Calculated properties

compound; symmetry; system; functional; remark; result
MgZn7Se8; F-43m; substitutional Nb on the Mg site, an ordered alloy, in the growth that favours it most, with chemical potentials relative to the elements of -0.35 eV for Nb and -1.41 eV for Mg; r2SCAN with HSE06 band edges; not checked against measurements; "ΔEf(q = +2) with the Fermi energy at the VBM -0.43 eV; ΔEf(q = +1) with the Fermi energy at the VBM 0.21 eV; ΔEf(q = 0) with the Fermi energy at the VBM 2.63 eV; midgap formation energy 1.46 eV"
α-quartz SiO2(10-10) with a vicinal silanol density of 7.6 nm⁻²; -; "etch step (*O)Si(OH)3 + H2O(g) + H2O(g) → *OH + H2O(g) + Si(OH)4(g) (H2O breaking the last Si-O back bond, with a second H2O as the proton's relay; once the site has reacted with 2 H2O), 1.31 nm² cell"; transition-state theory on r2SCAN+rVV10; "this method missed its lab check on barriers; a higher saddle may lie on the way; other bonds change too; the products lie above the transition state"; "base-10 logarithm of the first-order rate constant in s⁻¹ for reaction of the adsorbed reactant at 25 °C -13.4; base-10 logarithm of the first-order rate constant in s⁻¹ for reaction of the adsorbed reactant at 250 °C -2.7; base-10 logarithm of the first-order rate constant in s⁻¹ for reaction of the adsorbed reactant at 600 °C 2.9"
(Nd, Al) co-substituted perovskite BaTiO3 (1 Nd on Ba sites and 1 Al on Ti sites per 8 formula units); -; one quasi-random cell, stress-free, space group R3m, pseudocubic axes a ≤ b ≤ c; PBEsol on r2SCAN+rVV10 geometries; this method missed its lab check; "optical relative permittivity parallel to a 5.99; bb component of the electronic dielectric tensor 5.99; optical dielectric constant along the c axis 5.99"
SnS2 monolayer on a polar CuInP2Se6 monolayer; -; √3×√3 on 1×1 cells, rotated by 30°, the polar layer strained to fit, as the polar layer's dipole switches from away from SnS2 to toward it; optB86b-vdW; "not checked against measurements; sensitive to the choice of valence shells"; energy change per unit area -0.60 meV/Å²
interstitial H in the near-interface region of the Al2SiO5/GaN(0001) system; -; 5.1 Å into the GaN from interface 2, the N face, (000-1), of GaN against Al2SiO5, bonded to 1 N at charge +1, bonded to 3 Ga at charge -1; TASK; "one site in one model; one charge is only metastable; the same calculation in HSE06 missed its lab check"; trap energy ET − EV for the +1/0 transition, with respect to the GaN valence band 4.02 eV
reaction of Zn(OH)(H2O)2-OIn(OH)2(H2O) with H2C2O4 in water breaking the Zn-O bond (cluster model of an In, Ga, Zn or Sn oxide such as IGZO or ITO); -; 3 further explicit waters, etchant at 1 mol/L, a path on which the metal first binds the new group; ωB97M-V/C-PCM//B3LYP-D4; "this method missed its lab check; the change with temperature is unreliable; the metal has fewer neighbors than in many solids, so may react far more easily than its film; the metal may hold too few waters; ωB97M-V's barriers on metals are below measured ones; forms with a further bridge, which can be much lower, were left out"; common logarithm of the transition-state theory (TST) rate per bond per second in 1 molar etchant at 80 °C 9.4
polar orthorhombic Hf0.5Zr0.5O2 (space group 29) with cation-site Sr at 3.12% and compensating O vacancies on 1.56% of the O sublattice; -; clamped to the polar phase's (001) plane at +2% biaxial strain, in its own lowest orientation, one quasi-random Zr16Hf15SrO63 cell; HSE06 on r2SCAN+rVV10 geometries; not checked against measurements; total energy difference with respect to the Pca2_1 ferroelectric film -14.0 meV per formula unit
elemental silicon; -; pair made of a Cl interstitial and substitutional As, net spin 1 μB at charge +1 and 0 μB at charge 0, in a metastable form at charge 0; HISS; "one charge is never the lowest (negative U); one vibration describes it poorly; such values missed their lab check"; "electron–phonon coupling strength (Huang–Rhys factor) in charge state +1, from the geometry of charge state 0 20; effective phonon energy at charge +1, +1/0 configuration coordinate 17 meV; electron–phonon coupling strength (Huang–Rhys factor) in charge state 0, from the geometry of charge state +1 15; effective phonon energy at charge 0, +1/0 configuration coordinate 16 meV; PL band width W(0 K) for electron capture by the +1 state 0.03 eV; emission linewidth at 0 K for hole capture by the 0 charge state 0.07 eV"
H interstitial in amorphous In-Sn-Zn-O (In:Sn:Zn = 4:1:1); -; mean over sites; HSE06 + transition-state theory with r2SCAN prefactors; "a learned potential made the glass; not checked against measurements; in r2SCAN it would probably ionise first at some sites; a larger cell would probably lower r2SCAN's barrier at some sites"; "log10 of the hop rate (s⁻¹) for the lowest-barrier H jump between metal atoms, charge state -1, 100 °C 3.4; log10 of the hop rate (s⁻¹) for the lowest-barrier H jump between metal atoms, charge state -1, 250 °C 6.2; log10 of the hop rate (s⁻¹) for the lowest-barrier H jump between metal atoms, charge state -1, 400 °C 7.8"
a 3-atom Sb cluster on 4H-SiC(0001), with one H on each top Si atom; -; unreacted with the surface; rev-vdW-DF2; the same calculation in r2SCAN+rVV10 missed its lab check; heaped or upright minus flat-lying energy difference 0.03 eV
bare Al(111) slab; -; Si atom (bonded to 2 N and 2 C) of intact adsorbed SiMe2(NMe2)2, coverage 0.91 per nm²; r2SCAN ΔSCF on r2SCAN+rVV10 geometries; "its lab check passed, but had no case like this; the hole is probably overscreened in this small cell"; Si 2p3/2 BE (vs. EF, one-point calibration to experiment) 102.21 eV
H on PtSi(011) (b < a < c), Si-terminated and precovered with 15.8 Si adatoms/nm²; -; 1.58 nm² cell; RPBE//rev-vdW-DF2; "the same calculation in rev-vdW-DF2 missed its lab check on clean surfaces; the surface itself rearranges; the layer rearranges into a lower form than its reference; an adsorbed state may be short-lived; the search may have missed a lower arrangement of the layer"; "energy of formation from H2(g) -0.47 eV; change in adsorption energy relative to the clean surface (positive = weaker binding) 0.12 eV"
beta-gallia; -; pair made of a missing O atom and substitutional C on the O site, on the O site with 3 Ga neighbours at a mean 1.91 Å and the O site with 4 Ga neighbours at a mean 2.01 Å, net spin 1 μB at charge +1 and 0 μB at charge 0, in a metastable form at charge +1; r2SCAN + one-dimensional multiphonon theory with HSE06 coupling; "one charge is never the lowest (negative U); the host also self-traps holes; such values missed their lab check badly, and real capture can be far faster"; hole trapping cross-section at 300 K, direct multiphonon mechanism, trap charge 0 before capture 4.5e-16 cm²
wurtzite GaN; P63mc; Zn on Ga's site next to a vacancy of Ga, net spin 2 μB at charge 0 and 3 μB at charge -1, in a metastable form at charge 0; DD-r2SCAN; "the same atoms are lower as another defect; may be a broken-symmetry spin state; the spin is unsure; such values missed their lab check"; emission linewidth at 0 K for hole capture by the -1 charge state 0.40 eV
the reaction CHOH* → CH* + OH* on Al-terminated Ni2Al3(10-11); -; -; harmonic transition-state theory on r2SCAN+rVV10//rev-vdW-DF2; the same calculation in rev-vdW-DF2 missed its lab check on barriers; "200 °C forward rate constant, log10(k/s⁻¹) 11.6; 300 °C forward rate constant, log10(k/s⁻¹) 11.9; 400 °C forward rate constant, log10(k/s⁻¹) 12.2; log10 of the backward rate constant in site⁻¹ s⁻¹ at 300 °C and unit coverages -16.0"
amorphous In-Zn oxide (In:Zn = 5:1); -; "O atom (bonded to 4 In; 2.86 Å from the defect) at interstitial H (charge -1; as a hydroxyl; nearest metals Zn at 2.4 Å, In at 2.6 Å, In at 2.6 Å, In at 2.7 Å and In at 2.9 Å)"; HSE06 on r2SCAN geometries; "such values missed their lab check; a learned potential made the glass; metals trap two of the electrons, and in HSE06 such forms are almost never as stable as charge +1; includes a lasting rearrangement of the glass"; electric quadrupole coupling constant C_Q of the O-17 nucleus -2.57 MHz
gas-phase ion-pair formation e⁻ + CoCl2(OMe2) → CoCl2⁻ + Me2O⁺ + e⁻; -; -; CCSD(T)//ωB97X-D3(BJ); not checked against measurements; thermodynamic threshold energy at 0 K 8.43 eV
O vacancy near the interface of orthorhombic HfO2(100) on amorphous SiO2; -; 0.6 Å into the amorphous SiO2 from interface 1, at a site bonded to 1 Hf + 1 Si, Fermi level at the VBM of orthorhombic HfO2, against O2 molecules; HISS; "one site in one model; not checked against measurements"; "formation energy for a defect charge of +2 -2.77 eV; formation energy for a defect charge of +1 2.01 eV; formation energy for a defect charge of 0 5.53 eV; formation energy for a defect charge of -1 11.89 eV"
Rh(100) + 13.9 F/nm² (adsorbed on the bare surface); -; 1.15 nm² cell; r2SCAN+rVV10; its electronic state is in doubt; "initial-state mean Bader charge of the surface rhodium atoms that go on to bond 2 added F -0.04 e; final-state mean Bader charge of surface rhodium bonded to 2 added F 0.54 e; mean Rh–Rh back-bond length before modification, for back bonds that stay intact, surface Rh bonded to 2 of the added F 2.650 angstrom; final mean length of surviving Rh–Rh back bonds at surface Rh coordinated by 2 added F 2.671 angstrom"
clean MgO(100); -; ordered monolayer of the carboxylic acid C13H26O2 (R-COOH → RCOO* + H*, R = dodecyl, H* on a surface anion); optB88-vdW on rev-vdW-DF2 geometries; this kind of calculation missed its lab check; packing density with the lowest energy per molecule among 3.25, 3.79 and 4.55 4.55 molecules/nm²
Nb on 1L 1T-HfS2 (one adsorbed atom); -; -; r2SCAN+rVV10; "this method missed its lab check on barriers; may depend on the cell and k-mesh"; surface migration energy by the hopping mechanism, easiest direction 1.299 eV
pentatitanium trisilicide; P63/mcm; vacancy-mediated Ga diffusion, on Ti's site, paired with a vacancy of Ti; RPBE on r2SCAN geometries; "not checked against measurements; an upper bound; activation energies built on it missed their lab check"; "activation energy for migration in the [001] direction 2.25 eV; upper-bound activation energy for migration in three dimensions 2.64 eV; maximum saddle-point energy of the dopant-moving jumps, with the lowest dopant–vacancy pair as zero 0.71 eV"
bare Mo(110); -; band of the Si-H stretch of SiH bonded to three Mo (one mode per cell) at the reacting site before the step SiH3* → SiH2* + H* (earlier: SiH4 dissociates at its bond to H), 1.1 nm² cell; rev-vdW-DF2; such values missed their lab check in r2SCAN+rVV10; harmonic frequency ω 2123 cm-1
titanium; P63/mmc; isolated [2-1-10] nanowire with a diameter of 0.61 nm, made, 5 atoms per repeat; RPBE on rescaled r2SCAN geometries; "this method missed its lab check on elements' work functions; partly reconstructed from the ideal cut"; workfunction ϕ 3.49 eV
α-aluminium oxide; -; pair made of substitutional La on the Al site and substitutional F on the O site, charge -1; DFT-r2SCAN; such values missed their lab check; "O 1s binding energy shift relative to defect-free bulk in the initial-state approximation (single atom 3.1 Å from the defect centre) -0.43 eV; O 1s binding energy shift relative to defect-free bulk in the initial-state approximation (single atom 3.2 Å from the defect centre) -0.73 eV; O 1s binding energy shift relative to defect-free bulk in the initial-state approximation (single atom 3.4 Å from the defect centre) -0.91 eV; O 1s binding energy shift relative to defect-free bulk in the initial-state approximation (single atom 3.6 Å from the defect centre) -0.32 eV; O 1s binding energy shift relative to defect-free bulk in the initial-state approximation (single atom 4.4 Å from the defect centre) -0.66 eV"
disilicon dinitride oxide; Cmc21; pair made of substitutional P on the Si site and substitutional F on the O site, in its lowest form at each charge; DFT-HSE06; not checked against measurements; "E(+/0) - E_VBM 2.22 eV; pressure dependence of the (+1/0) level above EV, d(ET − EV)/dP 31 meV/GPa; rate of change with pressure of EC − ET for the (+1/0) level 27 meV/GPa"
β-Si3N4(0001) covered with NH2 (6.0 nm⁻²) and NH (6.0 nm⁻²); -; band of the symmetric N-H stretch of NH2 bonded to Si (one mode per cell) at the reacting site after the step N-H* + HfI4 → N-HfI3* + HI, 1.5 nm² cell; DFT-PBEsol; "such values missed their lab check in r2SCAN+rVV10; the product may have lower forms"; harmonic frequency ω 3413 cm-1
extra O atom at an interstitial site near the amorphous Al2O3/amorphous InGaZnO4 interface; -; 0.5 Å into the amorphous InGaZnO4 from interface 2, bonded to 1 O + 1 Zn at charge +2, bonded to 1 Al + 2 In + 1 Zn at charge -2; DFT-HSE06; "one site in one model; its depth differs with its charge"; "total spin magnetic moment (q = -1) 1 μ_B; shortest interatomic distance from the O atom to a bonded neighbour, Al, charge state -1 1.861 angstrom; net atomic charge on the O atom from IAO population analysis, charge state -1 -0.59 e; Hirshfeld spin on the main spin-bearing atom, O, q = -1 0.66 μ_B"
monoclinic zirconium oxide; -; pair made of substitutional Ta on the Zr site and substitutional Mg on the Zr site, charge 0, spin 1/2, about C1 symmetry, nucleus: Mg with 6 O at 2.08 to 2.24 Å, part of the defect, 2.18 Å from the atom with the most spin; DFT-HSE06; "this charge is never the stable one; the isotropic part lacks core polarization"; "isotropic hyperfine constant a(²⁵Mg) 2.12 MHz; axial component b of the ²⁵Mg hyperfine tensor (A∥ = A_iso + 2b) -0.26 MHz"
gaseous SbMe2(OSiMe3); -; name: dimethyl(trimethylsiloxo)antimony; binary-encounter-Bethe (BEB) theory on G0W0 levels//ωB97X-D3(BJ); not checked against measurements; "Maxwellian electron-impact ionization rate coefficient at Te = 2 eV 7.3e-16 m³/s; Maxwellian electron-impact ionization rate coefficient at Te = 3 eV 5.7e-15 m³/s; Maxwellian electron-impact ionization rate coefficient at Te = 5 eV 3.7e-14 m³/s; Maxwellian electron-impact ionization rate coefficient at Te = 10 eV 1.9e-13 m³/s"
HfZrO4; P21; K on Hf's site, an ordered alloy; DFT-HSE06; "a charge may not be stable; a further charge may be stable"; highest stable charge state 2 e
V-substituted SiGe (F-43m, 3.12% V occupancy on the Si site, 7.3×10²⁰ cm⁻³); -; ordered alloy, periodic array of neutral dopants, at the undoped r2SCAN lattice, no spin-orbit coupling; DFT-r2SCAN; not checked against measurements; "supercell magnetic moment per dopant atom 2.49 μ_B; magnetic moment of the vanadium atom 2.11 μ_B; mag. moment on the atoms bonded to V -0.13 μ_B"